- fluorite CoSi2 Σ3 (112)[1-10] symmetric tilt grain boundary with Al replacing Si, segregant areal density 2.89 nm^-2: DFT-r2SCAN shortest aluminum-cobalt distance 2.35 Å, shortest aluminum-silicon distance 2.52 Å, Bader charge of the Al solute 2.18 e, additional expansion perpendicular to the boundary plane vs. the clean boundary 0.02 Å